DFT results

Within DFT (r2SCAN), cleavage along a (100) plane doped with Mo at Cu sites in cubic Cu (copper) (#225) (3.92 Mo per nm² or 1 per 4 primitive cells of the plane, neutral cell, cut between atomic planes 1.79 Å apart) is found to have a cohesive stress at a rigid separation of 2.2 Å of 5.27 GPa.
Within DFT (r2SCAN), cleavage along a (0001) plane doped with V at Ru sites in hexagonal Ru (ruthenium) (#194) (3.95 V per nm² or 1 per 4 primitive cells of the plane, neutral cell, cut between atomic planes 2.13 Å apart) (remark: r2SCAN probably overstates the clean faces' magnetism) is found to have a cohesive stress at a rigid separation of 2.2 Å of 8.04 GPa.
Within DFT (r2SCAN), ($\bar{2}$01) cleavage of monoclinic Ga$_2$O$_3$ (gallium(III) oxide) (#12) (β-gallia-type structure, axes b < c < a, β = 104°, cut between atomic planes 1.07 Å apart, with Ga outermost on both sides) is found to have a cohesive stress at a rigid separation of 1.4 Å of 16.9 GPa, a cohesive stress at a rigid separation of 1.9 Å of 9.28 GPa, a cohesive stress at a rigid separation of 2.6 Å of 3.92 GPa and a cohesive stress at a rigid separation of 3.6 Å of 0.95 GPa.
(0001) cleavage of hexagonal V$_2$AlC (vanadium aluminum carbide) (#194) (MAX-phase structure, cut between atomic planes 2.15 Å apart, with V outermost on one side and Al on the other) was studied in DFT (r2SCAN) (remark: r2SCAN probably overstates the clean faces' magnetism), where its cohesive stress at a rigid separation of 1.05 Å equals 28.3 GPa, its cohesive stress at a rigid separation of 1.4 Å equals 20.7 GPa, its cohesive stress at a rigid separation of 1.9 Å equals 12.0 GPa, its cohesive stress at a rigid separation of 2.6 Å equals 3.39 GPa and its cohesive stress at a rigid separation of 3.6 Å equals 0.79 GPa.
Cleavage on the (0001) plane of PtSe2 (P-3m1) (1T polytype, cut between atomic planes 2.70 Å apart, with Se outermost on both sides) was studied in r²SCAN+rVV10, where its cohesive stress at a rigid separation of 0.15 Å equals 0.57 GPa, its cohesive stress at a rigid separation of 0.3 Å equals 0.96 GPa, its cohesive stress at a rigid separation of 0.45 Å equals 1.24 GPa, its cohesive stress at a rigid separation of 0.6 Å equals 1.42 GPa, its cohesive stress at a rigid separation of 0.8 Å equals 1.53 GPa and its cohesive stress at a rigid separation of 0.9 Å equals 1.54 GPa.
Within DFT (r2SCAN), (111) cleavage of cubic InAs (indium arsenide) (#216) (cut between atomic planes 2.65 Å apart, with In outermost on one side and As on the other) is found to have a cohesive stress at a rigid separation of 0.15 Å of 7.01 GPa, a cohesive stress at a rigid separation of 0.3 Å of 10.8 GPa, a cohesive stress at a rigid separation of 0.45 Å of 12.5 GPa, a cohesive stress at a rigid separation of 0.6 Å of 13.0 GPa, a cohesive stress at a rigid separation of 0.8 Å of 12.7 GPa and a cohesive stress at a rigid separation of 1.05 Å of 11.4 GPa.
Within DFT (r2SCAN), cleavage along a (100) plane doped with V at Mo sites in cubic Mo (molybdenum) (#229) (2.52 V per nm² or 1 per 4 primitive cells of the plane, neutral cell, cut between atomic planes 1.58 Å apart) (remark: r2SCAN probably overstates the clean faces' magnetism) is found to have a cohesive stress at a rigid separation of 2.2 Å of 11.7 GPa.
Cleavage through a sheet of F on N sites in the (10-10) plane of TaN (P-6m2) (WC-type structure, 2.95 F per nm² or 1 per 4 primitive cells of the plane, neutral cell, cut between atomic planes 1.70 Å apart, with N outermost on one side and Ta on the other) was studied in DFT (r2SCAN) (remark: r2SCAN probably overstates the clean faces' magnetism), where its cohesive stress at a rigid separation of 2.2 Å equals 0.63 GPa.
(11$\bar{2}$0) cleavage of trigonal Ni$_2$Al$_3$ (#164) (D513 structure, cut between atomic planes 2.00 Å apart, with Ni and Al outermost on both sides) was studied in DFT (r2SCAN), where its cohesive stress at a rigid separation of 1.05 Å equals 20.5 GPa, its cohesive stress at a rigid separation of 1.4 Å equals 14.8 GPa, its cohesive stress at a rigid separation of 1.9 Å equals 7.43 GPa, its cohesive stress at a rigid separation of 2.6 Å equals 2.35 GPa and its cohesive stress at a rigid separation of 3.6 Å equals 0.47 GPa.
Cleavage along a (111) plane doped with Sc at Ir sites in cubic Ir (iridium) (#225) (3.91 Sc per nm² or 1 per 4 primitive cells of the plane, neutral cell, cut between atomic planes 2.22 Å apart) was studied in DFT (r2SCAN), where its cohesive stress at a rigid separation of 0.25 Å equals 34.2 GPa, its cohesive stress at a rigid separation of 0.45 Å equals 40.3 GPa, its cohesive stress at a rigid separation of 0.65 Å equals 37.9 GPa, its cohesive stress at a rigid separation of 0.9 Å equals 30.7 GPa, its cohesive stress at a rigid separation of 1.4 Å equals 16.3 GPa and its cohesive stress at a rigid separation of 2.2 Å equals 4.85 GPa.
Within DFT (r2SCAN), cleavage on the (111) plane of AlP (F-43m) (cut between atomic planes 2.37 Å apart, with Al outermost on one side and P on the other) is found to have a cohesive stress at a rigid separation of 0.15 Å of 11.7 GPa, a cohesive stress at a rigid separation of 0.3 Å of 18.0 GPa, a cohesive stress at a rigid separation of 0.45 Å of 20.9 GPa, a cohesive stress at a rigid separation of 0.6 Å of 21.9 GPa, a cohesive stress at a rigid separation of 0.64 Å of 21.9 GPa and a cohesive stress at a rigid separation of 0.8 Å of 21.4 GPa.